Compound; Space group; System; Functional; Remark; Result
IrLaCa2Sr; C2/m; -; DFT (r2SCAN); -; net magnetization 0.00 μB/atom
Sn2In6Cd2AsP9; C2; -; r2SCAN+rVV10; -; heat of formation -0.27 eV/atom
W2Cd2K2Te4Br3Cl3; P-1; -; r2SCAN+rVV10; -; mean atomic volume 28.8 Å³ per atom
SmPd2Bi; Fm-3m; -; DFT (r2SCAN); 4f levels left out; computed electronic band gap 0.00 eV
Si16BC14N; Pmm2; temperature: 300, grain: 20; DFT (r2SCAN); -; "max. principal κ_L (300 K, BTE, r2SCAN) 277.21 W m⁻¹ K⁻¹; lattice contribution to the thermal conductivity at 300 K (directional average, single isotope per element, r2SCAN + BTE) 290.19 W m⁻¹ K⁻¹; cutoff MFP giving half of the total lattice thermal conductivity at 300 K by the BTE with the r2SCAN meta-GGA 586.4 nm; r2SCAN phonon thermal conductivity in the a direction at 300 K from Boltzmann transport theory 277.21 W m⁻¹ K⁻¹; b-axis lattice thermal conductivity at 300 K from the Boltzmann transport equation with r2SCAN 240.61 W m⁻¹ K⁻¹; κ_L along c at 300 K (r2SCAN-BTE) 275.74 W m⁻¹ K⁻¹"
VNbTiO6; C2/m; -; DFT (r2SCAN); -; "theoretical density 4.28 g/cm³; energy above the convex hull of competing phases 4 meV/atom; cohesive energy E_c 6.62 eV/atom"
Ti3O4; I4_1md; -; r2SCAN+U; -; "theoretical density 4.29 g/cm³; energy above the convex hull of competing phases 56 meV/atom"
SnCdCu4; F-43m; -; DFT (r2SCAN); -; "RMS Fermi velocity v_F,rms 9.09 10⁵ m/s; plasma energy along the a direction 5.47 eV; Drude plasma frequency for E ∥ b 5.47 eV; ω_p (E ∥ c) 5.47 eV"